Calculated properties

Calculations on the reaction Si-N + CH3OH → Si-OCH3 + H-N of one molecule with one Si-N bond in Si2N2O with an amorphous structure (single bond of length 1.72 Å chosen for a low saddle-point energy, nearest neighbours 1 O and 3 N for the attacked Si and 3 Si for the leaving N, angles to the bond at the latter 87° and 122°) with PBE0-D3(BJ) on r²SCAN+rVV10 geometries (remark: a learned potential made the glass; the attacked bond doesn't fully break) yield a computed Eg (Γ point, TS) of 4.98 eV and a computed Γ-point band gap of the product supercell of 5.00 eV.
Calculations on the CpMo(CO)2(allyl)/HCOOH thermal ALD process for Mo on Mo(111) (doses: 10 Pa for 2 s then 100 Pa for 10 s, with 5 s purges) with a mean-field microkinetic model on optB88-vdW//rev-vdW-DF2 (worse than guessing on published processes) (remark: this model missed its lab check; the precursor already loosens a ligand as it lands; the model has no sink for the precursor's carbon, so any that stays limits growth; saturation is unsure, as dense layers rebuild the surface; self-limited growth, with solid MoC favoured) yield a net areal density of Mo atoms added per cycle at 300 °C of 0.84 atoms/nm² and a net areal density of Mo atoms added per cycle at 400 °C of 0.69 atoms/nm².
With r²SCAN ΔSCF on r²SCAN+rVV10 geometries, we obtain for a Si atom (bonded to 2 H and 2 N) of intact adsorbed SiH2(NMe2)2 on non-crystalline HfO2 carrying 6.7 OH per nm² of surface (θ = 0.84 nm⁻²) (remark: its lab check passed, but had no case like this; one small patch, and a learned potential made the glass) a Si 2p3/2 binding energy (referenced to the vacuum level of the adsorbate-free surface, calibrated to one measured line) of 105.87 eV.
With RPBE//rev-vdW-DF2, we obtain for the decomposition step of surface-bound cyclic CH2CH2CH2CH2CH2 to cyclic CH2CH2CH2CH2CH plus adsorbed H on Al/Ru-terminated RuAl(110) a saddle-point energy with respect to the gaseous reactant of 1.07 eV.
With ωB97M-V/SMD//B3LYP-D4, we obtain for H2PO4⁻-mediated aqueous-phase cleavage of the Si-O bond at Si(OH)2-O in the ring Si(OH)2O(SiH2O)3, standing for SiO2 (extra explicit waters: 3, etchant: 1 M, mechanism: associative) (remark: this method missed its lab check) a Gibbs free energy barrier at 25 °C (largest rise from the reactants or any preceding minimum) of 68.5 kJ mol⁻¹, a log10 k (Eyring, per bond, k in s⁻¹, 25 °C, 1 M etchant) of 0.8 and a log10 of the dilute-limit bimolecular TST rate constant per bond in M⁻¹ s⁻¹ at 25 °C of 0.8.
Calculations on a single iron adatom at a close-packed step of W(110) with transition-state theory on RPBE with r²SCAN+rVV10's prefactor (remark: the same calculation in r2SCAN+rVV10 missed its lab check on barriers) yield a rate constant k(25 °C) per path for terrace hops of 3200 s⁻¹, a rate constant k(100 °C) per path for terrace hops of 180000 s⁻¹, a rate constant k(250 °C) per path for terrace hops of 1.7e+07 s⁻¹ and a rate constant k(400 °C) per path for terrace hops of 2.2e+08 s⁻¹.
Calculations on the ligand redistribution MoH3Cl2(g) + AlH3(g) → MoH4Cl(g) + AlH2Cl(g) with ωB97X-D3(BJ) yield a 298 K reaction entropy at 1 bar of 14.0 J/(mol K) and a zero-point energy difference (products minus reactants) of 2.8 kJ mol⁻¹.
With PBE0-D3(BJ)//ωB97X-D3(BJ), we obtain for the gas-phase reaction B(CH3)2(OCH3) + CH3OH → B(CH3)(OCH3)2 + CH4 a heat of reaction ΔH at 298 K of -131.3 kJ mol⁻¹.